NiAs-type BaO (P63/mmc) by DFT (r2SCAN) => axial strain εa (%) at a volume strain of 1% 0.36, percent change in lattice parameter c per 1% change in volume 0.28